Calculated properties

Compound & Symmetry & System & Method & Result \\
\hline
NaCuIn$_2$Se$_4$ & Fmm2 & - & HSE06 & median of the optical transition energies 5.251 eV \\
Hf$_3$NbC$_2$Si$_2$ & P$\bar{6}$m2 & - & r²SCAN & volume per atom 15 Å³/atom \\
Rb3NbO4 & I-42m & +4.5% biaxial strain in the (100) plane, other dimensions held & DD-r2SCANH & calculated bandgap 6.6 eV \\
GaAlBi$_2$ & Cm & - & PBEsol & volume per atom 32 Å³/atom \\